| Compound | Space group | System | Method | Remark | Result |
|---|---|---|---|---|---|
| the gas-phase dissociation BBr3(PMe3) → BBr2(PMe3) + Br | - | - | CCSD(T)//ωB97X-D3(BJ) | not checked against measurements | BDE(0 K) 3.90 eV |
| reaction Ni(CH2CHCH2)(Cp)* → Ni(Cp)* + CH2CHCH2* on Al-terminated NiAl(100) | - | - | RPBE//rev-vdW-DF2 | this method puts whole depositions too far uphill | energy of reaction with all species adsorbed separately -1.71 eV |
| (110)-oriented silicon in which every top surface atom carries one H atom | - | etch step (*Si)(*SiH)2Si(OH) + HF(g) → (*SiH)2SiF(OH) + *SiH (HF breaking the Si-Si back bond), 1.25 nm² surface cell | HSE06-D3(BJ)//r2SCAN+rVV10 | its k-points omit Γ, so the gap may be too wide | calculated band gap of the thin slab before the reaction step, including surface states 2.50 eV; E_HOMO (slab, before reaction, vs. vacuum) -5.63 eV; slab LUMO energy vs. vacuum before the reaction step -3.12 eV; calculated E_gap (thin slab, incl. surface states, TS) 2.40 eV; calculated electronic gap of the thin slab model with surface-bound products, counting surface states 2.55 eV |
| the reaction MoOI4* → MoOI3* + I* on Si-terminated Mo5Si3(110) | - | - | RPBE//rev-vdW-DF2 | - | energy barrier for the surface reaction from the adsorbed initial state 0.06 eV; transition-state energy relative to the gas-phase reactant -2.30 eV |
| α-quartz SiO2(10-10) with 7.6 vicinal silanols per nm² | - | Al atom (bonded to 2 C and Cl, and to O of the surface) of intact adsorbed AlMe2Cl, coverage 0.76 per nm² | r2SCAN on r2SCAN+rVV10 geometries | - | ground-state Bader charge of Al 2.33 e; net Bader charge of the core-ionized aluminum atom, core-hole charge included 2.48 e; extra electrons in the adsorbate's Bader volumes with the core hole relative to the ground state (overestimate of charge transfer) 0.13 |
| bare diamond(100), with symmetric dimers (2×1) | - | Si atom (in C4H12NSi; bonded to N and 2 C, and to C of the surface) of reacted SiMe3(NMe2) (split into C4H12NSi (on C) and CH3 (on C)), coverage 0.99 per nm² | PBEsol ΔSCF on r2SCAN+rVV10 geometries | not checked against measurements; other products may be lower | Si 2p3/2 core-level shift relative to Si bonded to N and 3 C in gas-phase SiMe3(NMe2) 0.51 eV |
| TiSi2 (titanium disilicide) | Fddd | random substitution of titanium by nickel, c = 2.9/100 per lattice site, or 9% relative to Ti sites only | GGA-PBEsol | - | shortest Ni–Ni distance 3.32 Å; minimum interatomic distance r_min for Ni-Ti pairs 3.01 Å; minimum interatomic distance r_min for Ni-Si pairs 2.37 Å; shortest Ti–Ti distance 3.09 Å; minimum interatomic distance r_min for Ti-Si pairs 2.48 Å; shortest Si–Si distance 2.44 Å |
| amorphous In-Ga-Zn-O (In:Ga:Zn = 1:4:1) | - | O atom (bonded to 1 In and 2 Ga; 2.78 Å from the defect) at an O vacancy with one H 3.1 Å away (charge -1; as H on metal; the missing O was bonded to 3 Ga; the metals nearest to the vacant site are Ga at 1.6 Å, Ga at 2.3 Å, Ga at 2.6 Å, Ga at 3.0 Å and Zn at 3.2 Å) | r²SCAN | such values missed their lab check; a learned potential made the glass; it may ionize in a larger cell; metals trap two of the electrons, and in HSE06 such forms are almost never as stable as charge +1; includes a lasting rearrangement of the glass | ¹⁷O quadrupole coupling constant (C_Q) 5.55 MHz; EFG asymmetry parameter η 0.21 |
| H2O2 adsorbate on Rh(111) with an existing adlayer of 1.9 C5H4Me per nm² | - | surface cell area 1.57 nm² | RPBE//rev-vdW-DF2 | the same calculation in rev-vdW-DF2 missed its lab check on clean surfaces | adsorption energy ΔE_ads (exothermic negative) -0.03 eV |
| ordered Hf0.5Zr0.5O2 | Pc | complex of tungsten replacing hafnium and aluminum replacing zirconium, polar orthorhombic phase, Hf and Zr in alternate (001) planes, charge -2, spin 3/2, about C1 symmetry, nucleus: Zr with 7 O at 2.05 to 2.24 Å, 3.42 Å from the atom with the most spin | PBEsol on HSE06 geometries | not checked against measurements | ⁹¹Zr quadrupole coupling constant CQ 17.3 MHz |
| aqueous equilibrium [Ce(C2O4)2(H2O)4]⁻ + C2O4²⁻ ⇌ [Ce(C2O4)3(H2O)2]³⁻ + 2 H2O | - | ligand, in any protonation state: oxalate | ωB97M-V/SMD//B3LYP-D4 with no outer waters | this method missed its lab check; the method's mean absolute error on like measurements is 9.3 log units | log10 of the complex formation constant at 25 °C 8.3; ΔG°_rxn(25 °C) -47.5 kJ mol⁻¹ |
| monoclinic zirconia | P2_1/c | molybdenum replacing zirconium, charge 0, spin 1, about C1 symmetry, nucleus: O with 1 Mo at 2.12 Å and 3 Zr at 2.16 to 2.26 Å, 2.12 Å from the atom with the most spin | HSE | - | isotropic hyperfine interaction with the oxygen-17 nucleus -0.18 MHz; ¹⁷O anisotropic HFCC A_aniso (A∥ = A_iso + 2A_aniso) -2.52 MHz; ¹⁷O NQCC -2.09 MHz; EFG asymmetry parameter η 0.26; net unpaired spin inside the atomic Voronoi polyhedron 0.044 electrons; site-projected net spin of p character (PAW sphere) 0.012 electrons |